* monoclinic TeTi5 (C2/m, #12): SOGGA calculated bandgap 0.00 eV
* tetragonal Ge3Si5V2W2 (P4mm, #99): r2SCAN N(E) within ~0.4 eV of EF 0.307 states/eV per atom
* tetragonal LaNiP2Rh (I-4m2, #119): HSE06 lowest zone-center optical phonon frequency (negative if imaginary) 88.47 cm⁻¹
* RbGaH4 (F-43m), on the lattice of CsGaH4: PBEsol static εr 8.0